r²SCAN gives ReCoB (space group Pnma) a states at the Fermi level per eV per atom of its element (Re 5d) of 0.89, a states at the Fermi level per eV per atom of its element (Co 3d) of 0.83 and a states at the Fermi level per eV per atom of its element (B 2p) of 0.086. r²SCAN predicts that Ir2RhNiCo4 (space group P4/mmm) has a states at the Fermi level per eV per atom of its element (Co 3d) of 0.81, a states at the Fermi level per eV per atom of its element (Ni 3d) of 0.57, a states at the Fermi level per eV per atom of its element (Rh 4d) of 0.69 and a states at the Fermi level per eV per atom of its element (Ir 5d) of 0.49. r²SCAN gives B2 HgCa a states at the Fermi level per eV per atom of its element (Ca 3d) of 0.54 and a states at the Fermi level per eV per atom of its element (Hg 5d) of 0.013. r²SCAN gives CoVTa (space group Amm2) a states at the Fermi level per eV per atom of its element (Ta 5d) of 0.72, a states at the Fermi level per eV per atom of its element (V 3d) of 0.89 and a states at the Fermi level per eV per atom of its element (Co 3d) of 0.80.